Calculated properties

DFT-HSE06 gives Ac2Ca3Sn4 (space group #14) a computed band gap of 0.25 eV.